Mn on Al's site in wurtzite AlN [P63mc] (charge +1, spin 3/2, about Cs symmetry, nucleus: Al with 4 N at 1.87 to 1.89 Å, 3.16 Å from the atom with the most spin, mean of 2 alike) was studied in DD-PBE0 on HSE06 geometries (remark: the isotropic part lacks core polarization), where its isotropic hyperfine parameter a for ²⁷Al equals 6.34 MHz and its ²⁷Al dipolar hyperfine coupling b (A∥ = a_iso + 2b) equals 0.83 MHz.

The B–Ca complex (B_Ga–Ca_Ga) in wurtzite GaN [P63mc, no. 186] (charge 0, Cs symmetry, local vibrational mode: the 2nd highest of 9) was studied in r2SCAN, where its change in harmonic wavenumber when the defect's boron-11 atom is replaced by boron-10 equals 30.0 cm^-1.

H3O⁺-mediated Si–N hydrolysis in the SiN_x cluster model Si(OH)3-NHSiH3 in aqueous acid (no added explicit water, 1 mol L⁻¹ etchant, associative reaction path) was studied in PBE0-D3(BJ)/SMD//B3LYP-D4 (remark: this method missed its lab check; with so few waters the separated reactants lie too high, so the etchant seems too reactive), where its free energy of the pre-reaction complex with respect to the isolated reactants at 25 °C equals -37.9 kJ/mol, its Gibbs free energy of the intermediate (adduct) relative to the separated reactants at 25 °C equals -27.3 kJ/mol, its Gibbs energy at 25 °C of the second transition state, where the silicon–nitrogen bond breaks, referenced to infinitely separated reactants equals 22.3 kJ/mol and its ΔG(separated reactants → product complex) at 25 °C equals -92.8 kJ/mol.

AgScP2Se6 (monolayer, CuInP2S6-type) (high-symmetry nonpolar form, relaxed lattice) was studied in r2SCAN+rVV10 (remark: not checked against measurements; it has no polar well), where its relative energy (polar phase taken as zero) equals 0.0 meV per 10-atom cell.